Simulation summary

| Compound | Symmetry | Method | Formation enthalpy [eV atom⁻¹] |
|---|---|---|---|
| Bi₄GeS₇ | P3̄m1 | HSE06+D3 | -0.35 |
| KW₂O₄F₅ | C2/c | HSE06+D3 | -2.49 |
| W₃Te₂Se₄ | C2/m | r²SCAN+rVV10 | -0.39 |
| TaRe₄C₃ | P6̄m2 | r2SCAN meta-GGA | -0.14 |
| NaRhSn | Pnma | r2SCAN meta-GGA | -0.36 |
| Ba₃₁Se₃₂ | Amm2 | r²SCAN+rVV10 | -2.31 |
| CaRh₂Zn₃ | P6/mmm | DFT (PBEsol) | -0.43 |
| Hf₂BSb | P6₃/mmc | r2SCAN meta-GGA | -0.71 |